Simulation summary

Within LAK, hexagonal Al5Zn (P-6m2) is found to have a V/N of 16 A^3/atom.
In2PSb (R3m) was studied in HSE, where its incompressibility equals 53 GPa.
Within GGA-PBEsol, tetragonal MoTaN (P4/nmm) (in the ZrTaN lattice) is found to have a c-axis resistivity–mean free path product of 14.06 10⁻¹⁶ Ω m².
tetragonal K2Ba2BiSb (P-4m2) (-2.25% biaxial strain in (100), no Poisson relaxation) was studied in GGA-PBEsol (remark: without LO-TO splitting), where its ω_max(Γ) equals 133 1/cm.
orthorhombic MgCd2S2Te (Imm2) was studied in GGA-PBEsol, where its lattice parameter a equals 4.247 Å, its lattice parameter b equals 12.72 Å, its cell length c equals 5.985 Å, its theoretical density equals 4.528 g/cm³, its avg. NN distance rNN equals 2.524 Å and its average distance between S and its 4 nearest neighbours equals 2.518 Å.
orthorhombic NbCoMo4 (Cmmm) (in the NbWMo4 lattice) was studied in r²SCAN, where its magnetization M equals 0.4 μB/atom.
CsKC8N6 (Cm) was studied in AM05 (remark: doubtful), where its average electron effective mass equals 4.82 m_0.
trigonal LaZr3Al8 (P3m1) was studied in r²SCAN, where its ρ(300 K) equals 45 μΩ cm.
RbKMg2As2 (P4mm) was studied in PBEsol+D3(BJ), where its E_f equals -0.7 eV/atom.
orthorhombic MgScCu2 (Immm) was studied in GGA-PBEsol, where its DOS within ~0.4 eV of EF equals 0.634 states/eV per atom.
Within r²SCAN, rhombohedral Li2ReCl6 (R-3) is found to have a computed bandgap energy of 2.1 eV.
Within WC, orthorhombic ZrAgInSn (Pmmm) is found to have a computed bandgap energy of 0.0 eV.